Crystal  Symmetry  Case  Theory  Remark  Isotropic ²⁹Si hyperfine coupling a [MHz]  Axial ²⁹Si hyperfine coupling b (A∥ = a + 2b) [MHz]
diamond cubic Si  -  F–Au complex (F_i–Au_Si), charge 0, spin 1, about Cs symmetry, nucleus: Si with 4 Si at 2.35 to 2.37 Å, 3.83 Å from the atom with the most spin, mean of 2 alike  r2SCAN on HSE06 geometries  the ground state is unsure; the isotropic part lacks core polarization  -12.1  -0.27
4H-SiC  -  interstitial Ti atom (Ti_i), 4H polytype, charge +1, spin 3/2, about C3v symmetry, nucleus: Si with 4 C at 1.88 to 1.89 Å, 3.68 Å from the atom with the most spin, mean of 3 alike  PBEsol on HSE06 geometries  the isotropic part lacks core polarization  -4.38  -0.39
β-Si3N4  P63/m  interstitial Ta, charge -2, spin 1/2, about C1 symmetry, nucleus: Si with 4 N at 1.73 to 1.76 Å, 3.51 Å from the atom with the most spin  hybrid DFT (HSE06)  a lower, rearranged state exists; the isotropic part lacks core polarization  -9.06  -0.30
sinoite (Si2N2O)  -  N vacancy (VN), charge 0, spin 1/2, about C1 symmetry, nucleus: Si with 1 O at 1.63 Å and 2 N at 1.72 to 1.75 Å, 3.22 Å from the atom with the most spin  PBEsol on HSE06 geometries  a lower, rearranged state exists; the state is in doubt; the isotropic part lacks core polarization  -343  -19.0
α-quartz SiO2  -  Si-site P (PSi), charge 0, spin 1/2, about C2 symmetry, nucleus: Si with 4 O at 1.61 Å, 4.63 Å from the atom with the most spin  hybrid DFT (HSE06)  this charge is never the stable one; the isotropic part lacks core polarization  -0.11  -0.21